At the DFT (PBEsol) level, a neutral lead-on-polonium antisite (Pb_Po) in lead polonide (space group Fm-3m) (Po-rich environment, 32 atoms per supercell) shows a defect formation energy of 2.16 eV.